Calculated properties

crystal, symmetry, case, method, remark, result
the reaction Ru(acac)2(CO)2* → Ru(acac)(CO)2* + acac* on Ru(10-15), -, acac: acetylacetonate, rev-vdW-DF2, "the barrier may be far too high, as the path may not begin at the reactant's lowest pose; DFT didn't follow the whole path", ZPE(TS) − ZPE(reactant state) -0.05 eV
amorphous In-Zn oxide (In:Zn = 1:1), -, "Zn atom (bonded to 4 O; 3.73 Å from the defect) at an O vacancy (charge +2; the missing O was bonded to 1 In and 2 Zn; nearest metals Zn at 2.1 Å, Zn at 2.1 Å, In at 2.5 Å, In at 3.4 Å and Zn at 3.5 Å)", LAK on r2SCAN geometries, such values missed their lab check; a learned potential made the glass, C_Q(⁶⁷Zn) 17.3 MHz
amorphous Ga-Zn oxide (Ga:Zn = 2:1), -, "Zn atom (neighbours O at 1.86, 1.88 and 1.91 Å; nearest metal Ga at 3.10 Å; 2.3 Å from the defect) at an O vacancy (charge +1; the missing O was bonded to 2 Ga and 1 Zn; nearest metals Ga at 1.7 Å, Zn at 2.3 Å, Ga at 3.1 Å, Ga at 3.3 Å and Ga at 3.4 Å)", r²SCAN, not checked against measurements; a learned potential made the glass; it may ionize in a larger cell; the isotropic part lacks core polarization; this form is never the stable one in HSE06, A_iso(⁶⁷Zn) 13.0 MHz; smallest-magnitude principal component of the zinc-67 hyperfine interaction 10.9 MHz; intermediate-magnitude ⁶⁷Zn A-tensor principal component 12.1 MHz; principal ⁶⁷Zn hyperfine coupling constant of largest magnitude 15.9 MHz
"Cl substituted at Ni sites of the NiAl(110)/wurtzite AlN(000-1) coincidence interface, N-terminated on the AlN side", -, "solute coverage 1 atom per 0.93 nm², 8:11 coincidence cell, 12.4° rotation, AlN strained 3.7% and -2.7%", PBEsol, "the same calculation in r2SCAN missed its lab check; an idealized interface, with no sites tried inside the AlN; a lower, rearranged form isn't counted; the conductor would break within itself first", "Rice-Wang embrittlement energy per solute atom, signed negative for embrittlers and positive for cohesion enhancers, solute ending up on the NiAl fracture surface -1.78 eV"
the reaction CH3N* → CH3* + N* on Al-terminated Ni2Al3(10-11), -, -, harmonic transition-state theory on rev-vdW-DF2, this method missed its lab check on barriers, "log10 k_fwd (s⁻¹) at 200 °C -0.8; log10 k_fwd (s⁻¹) at 300 °C 1.9; log10 k_fwd (s⁻¹) at 400 °C 3.8; log10(k_rev/s⁻¹) at 300 °C, per site at unit coverages -9.6"
α-cristobalite SiO2(101) with a single-silanol density of 4.9 nm⁻², -, "band of the O-H stretch of OH bonded to Hf (the higher in wavenumber of 2 such; one mode per cell) at the reacting site before the step O-HfCl(OH)2* + H2O → O-Hf(OH)3* + HCl (earlier: HfCl4 binds at O-H and loses Cl as HCl, then H2O replaces the grafted group's Cl with OH, releasing HCl (twice)), in-plane cell area of 1.6 nm²", rev-vdW-DF2, not checked against measurements, infrared intensity per cell for polarization perpendicular to the surface 5.3 km/mol
Si2N2O, Cmc21, "Cr on Si's site, charge -2, spin 2, about C1 symmetry, nucleus: Cr with 1 O at 1.90 Å and 3 N at 1.97 to 2.10 Å, part of the defect and with the most spin", r2SCAN on HSE06 geometries, -, ∫(ρ↑ − ρ↓) dV over the atom's Voronoi cell 3.561 electrons
"OH/H-terminated AlN(10-10) (one OH on each surface Al, one H on each surface N)", -, "gain peak (mostly the O-H stretch of weakly hydrogen-bonded OH bonded to Al and Mo) in the infrared difference spectrum (after less before, reacting groups only, field normal to the surface, 20 cm-1 line width) of the step O-H* + MoO2Cl2 → O-MoO2Cl* + HCl, in-plane cell area of 0.9 nm²", r2SCAN+rVV10, the product may have lower forms, harmonic vibrational frequency 3695 cm-1